Simulation summary

HLE16 predicts that KZrSe₂F (space group P2₁/m) has a theoretical direct band gap of 1.476 eV. HSE06 hybrid DFT gives CsRbSb₂S₄ (space group C2) an atomic volume of 36 Å^3/atom. r2SCAN meta-GGA predicts that Na substituting for Ga (site 2 of 2) in monoclinic Ga2S3 (space group Cc) (1 in 12) has a theoretical largest Eg near the Fermi energy of 1.761 eV and a theoretical HOMO-LUMO gap of 1.761 eV. Measurements on undoped Ga2S3 (Cc) find a band gap of 2.8 eV. DFT-LDA predicts that zirconium fluoride (ZrF₄) (space group Ccce) has a theoretical energy band gap of 5.6 eV. PET-OMat-S (machine-learned potential) gives ordered Ga₀.₈Al₀.₂P (space group R3m) an atomic volume of 21 Å^3/atom. r2SCAN meta-GGA gives intermetallic Ni₂ZnAl₂(0001) (space group P3̄m1) (4.9 Å film) a surface formation energy of 1.8 J/m^2. r2SCAN meta-GGA gives Ba₂CrO₃F(100) (space group P4/nmm) (5.9 Å film) a highest spin moment of any atom of 2.455 Bohr magnetons. HSE06 hybrid DFT gives intermetallic PdNiIn₂ (space group Fm3̄m) a near-Fermi-level density of states (DOS, window half-width ≈ 0.4 eV) of 0.311 states/eV per atom.